## 4H-SiC, phosphorus-vacancy pair (P$_{\mathrm{Si}}$–v$_{\mathrm{Si}}$), 4H polytype, charge -2, spin 1/2, on the hexagonal site of Si and the quasi-cubic site of Si, about C1 symmetry, nucleus: Si with 4 C at 1.83 to 1.90 Å, 1.83 Å from the atom with the most spin
hybrid DFT (HSE06) results
remark: the isotropic part lacks core polarization
weakest principal silicon-29 hyperfine coupling: 32.0 MHz
²⁹Si hyperfine parameter A$_{2}$ (principal values ordered by magnitude): 32.5 MHz
silicon-29 hyperfine interaction along the principal axis of strongest coupling: 34.8 MHz

## Si-I, carbon-cobalt pair (C$_{\mathrm{Si}}$–Co$_{\mathrm{i}}$), charge 0, spin 1/2, about C2v symmetry, nucleus: Si with 4 Si at 2.35 to 2.36 Å, 4.56 Å from the atom with the most spin, mean of 4 alike
hybrid DFT (HSE06) results
remark: the isotropic part lacks core polarization
weakest principal silicon-29 hyperfine coupling: -9.87 MHz
²⁹Si hyperfine parameter A$_{2}$ (principal values ordered by magnitude): -10.1 MHz
silicon-29 hyperfine interaction along the principal axis of strongest coupling: -13.7 MHz